Computed values

Compound; Symmetry; Theory; Shortest V nearest-neighbor distance [Å]
monoclinic oxovanadium(V) phosphate; C2/c; r2SCAN; 1.799